{"formula": "rhombohedral LaAlO3", "sg": "R-3c, no. 167", "case": "complex formed by the lanthanum vacancy and the oxygen vacancy, most stable geometry for each charge state", "xc": "hybrid DFT (HSE06)", "remark": "rough, as the host's stress is far from linear; the supercell may bias an open shell's anisotropy; it may have changed its form; a charge isn't stable at this strain; not checked against measurements", "transition level above the valence band top at +1% strain under uniaxial stress along [100] in the most favourable orientation (0/-1) [eV]": 0.482}